## TiAl(101)/ferroelectric orthorhombic ZrO2(210) interface
r2SCAN+rVV10 with HSE06 band edges results
remark: this method failed a lab check: a barrier's change between two metals on one substrate
electron injection barrier: 1.12 eV
hole injection barrier: 4.38 eV

## P-3m1 CaCd2P2(10-11) on P21/c Ba2TiO4(001)
r2SCAN+rVV10 results
work of separation: 0.902 J/m2
minimum atom–atom distance between film and substrate: 2.25 Å
interface dipole potential: 1.86 eV

## Co6GaSn (P4/mmm)
DFT (r2SCAN) results
ρ: 9.22 g/cm3
signed distance to the hull of all other phases (positive above): 88 meV/atom
cohesive energy: 4.24 eV/atom
Fermi-level density of states: 0.62 per eV per atom

## Zn0.1875Cd0.8125Se/Cd0.5Mg0.5S0.0625Se0.8125Te0.125 heterojunction, pseudomorphic on Zn0.125Cd0.875Se(001)
HSE06 + SOC results
CBM of the second layer relative to the first layer: 0.523 eV
VBM of the first layer relative to the second layer: 0.112 eV
calculated band gap of the first layer: 1.48 eV
calculated band gap of the second layer: 2.11 eV

## P63/mmc AuSn(0001) on Fdd2 Au2O3(110)
r2SCAN+rVV10 results
minimum atom–atom distance between film and substrate: 1.97 Å

## Ge0.875Sn0.125/Si0.0625Ge0.84375Sn0.09375 on Si0.5Ge0.5(001)
HSE06 + SOC results
CBM of the second layer relative to the first layer: 0.0483 eV
VBM of the first layer relative to the second layer: 0.0872 eV
calculated band gap of the second layer: 0.429 eV

## As2Se3(010)/monoclinic HfO2(10-1) heterostructure, fit 2
r2SCAN+rVV10 with HSE06 band edges results
VBM of the film relative to the substrate: 1.66 eV
CBM of the film relative to the substrate: -2.04 eV

## SrHCl(001)/RbErS2(0001) stack
r2SCAN+rVV10 results
work of separation: 0.101 J/m2
minimum atom–atom distance between film and substrate: 3.70 Å
interface dipole potential: 0.317 eV

## Ni(111)/rock salt-type KCl(001)
r2SCAN+rVV10 results
remark: this method failed a lab check: a work of adhesion's change between two substrates
work of separation: 0.430 J/m2
work of adhesion (capped at twice the metal surface energy): 0.433 J/m2
wetting angle θ: 146 deg

## MgS0.5Se0.5/In0.6875Ga0.3125As0.1875P0.8125 heterojunction, pseudomorphic on GaAs(110)
HSE06 + SOC results
remark: this method failed a lab check: barrier for electrons
CBM of the second layer relative to the first layer: -0.598 eV

## SrIn2O4(001)/Li2O(111) heterostructure, fit 2
r2SCAN+rVV10 with HSE06 band edges results
VBM of the film relative to the substrate: -1.27 eV
CBM of the film relative to the substrate: -4.45 eV

## Pd2B(110)/BaH2(001) interface
r2SCAN+rVV10 with HSE06 band edges results
remark: this method failed a lab check: a barrier's change between two metals on one substrate
electron injection barrier: 1.23 eV
hole injection barrier: 2.66 eV

## Pm-3m CsAu(110) on P63/m Si3N4(11-20)
r2SCAN+rVV10 with HSE06 band edges results
VBM of the film relative to the substrate: 1.59 eV
CBM of the film relative to the substrate: -3.13 eV

## Sn(100)/NdGa2(10-11) stack
r2SCAN+rVV10 results
work of separation: 1.51 J/m2
minimum atom–atom distance between film and substrate: 2.76 Å
contact potential V_c: 0.132 eV

## R-3m Bi2Te2Se(0001) on Fd-3m Si(100), fit 4
r2SCAN+rVV10 results
work of separation: 0.632 J/m2
minimum atom–atom distance between film and substrate: 2.62 Å
interface dipole potential: -0.132 eV

## Ba4Sb2O(001)/InP(100) stack
r2SCAN+rVV10 results
work of separation: 0.887 J/m2
minimum atom–atom distance between film and substrate: 2.80 Å
interface dipole potential: -0.962 eV